Calculated properties

HSE06 on r²SCAN geometries run on amorphous mixed oxide of indium, gallium and zinc in the atomic proportions 3:1:1, Zn atom (bonded to 4 O; 2.50 Å from the defect) at interstitial H (charge -1; as a hydroxyl; nearest metals Zn at 2.5 Å, Ga at 2.5 Å, Zn at 2.5 Å, In at 2.6 Å and In at 2.8 Å) (remark: such values missed their lab check; a learned potential made the glass; it may ionize in a larger cell; metals trap two of the electrons, and in HSE06 such forms are almost never as stable as charge +1; includes a lasting rearrangement of the glass) finished: ⁶⁷Zn NQCC (C_Q) = -28.1 MHz